First-principles data

* triclinic ordered Cs$_{0.5}$Rb$_{0.5}$SbS$_{0.5}$Te$_{1.5}$ in P1: PBEsol electron effective mass m* 0.53 mₑ
* cubic NiIrZrMg in F-43m: r²SCAN-L calculated energy band gap 0.00 eV